First-principles data

PET-MAD-S 1.6 (machine-learned potential) run on Ta2SeS [P-6m2] finished: lowest optical phonon frequency at Γ (imaginary shown as negative) = 89.37 cm^-1
PET-MAD-S 1.6 (machine-learned potential) run on ordered AlP0.25As0.75 [#160], +3% (0001) biaxial strain, out-of-plane dimension fixed finished: strain energy = 21.30 meV/atom, half-trace of the in-plane stress tensor (compression negative) = 4.748 GPa